[HSE06] low-density amorphous InGaZnO4 (4.75 g/cm³) with an O vacancy, 1 In, 1 Ga and 1 Zn in the first coordination shell of the O site, averaged over 5 sites (remark: a learned potential made the glass; not checked against measurements): lowest single-hop barrier (charge +2, the vacancy moves) = 0.66 eV
[HSE06 (relaxed in HSE06)] interstitial H2 in an amorphous In–Ga–Zn oxide with atomic ratio In:Ga:Zn = 1:4:1, mean over near-void sites (remark: a learned potential made the glass; not checked against measurements): lowest single-hop barrier (charge 0, H2 moves to another place) = 1.12 eV, lowest single-hop barrier (charge 0, from H2 to one H on metal and a hydroxyl) = 0.79 eV
[r2SCAN] amorphous indium gallium oxide (In:Ga = 1:1 in atomic ratio) with interstitial hydrogen, mean across sites (remark: a learned potential made the glass; not checked against measurements): lowest single-hop barrier (charge +1, the proton moves to another O) = 0.70 eV